Computed values

ordered Ba0.8Ca0.2Se (R-3m), strained +1.12% in shear between [0001] and [1-100] by r²SCAN → energy relative to the unstrained cell 0.430 meV/atom, shear stress 0.358 GPa